Calculated properties

orthorhombic Fe2Co3Ir7 in Cmmm; HSEsol; calculated band gap Eg: 0.00 eV
orthorhombic Mg3Ir2Cu in Cmmm; HSE06 hybrid DFT; calculated band gap Eg: 0.00 eV
(100)-oriented tetragonal Y3PSb2 surface in I4/mmm, 8.4 Å slab; HSE06 hybrid DFT; calculated band gap Eg: 0.00 eV
(010)-oriented monoclinic Be2HgZnSe4 surface in Cm, 7.7 Å slab; HSE06 hybrid DFT; calculated band gap Eg: 2.76 eV
Mg2ScZn in P4mm; HSEsol; calculated band gap Eg: 0.00 eV
(10-10)-oriented hexagonal Cd3SSeTe surface in P63mc, 7.5 Å slab; HSE06 hybrid DFT; calculated band gap Eg: 1.79 eV
ScZr3O in Pm-3m; HSE06 hybrid DFT; calculated band gap Eg: 0.00 eV
(001)-oriented tetragonal Pt2Ni surface in I41/amd, 5.7 Å slab; r2SCAN meta-GGA; calculated band gap Eg: 0.00 eV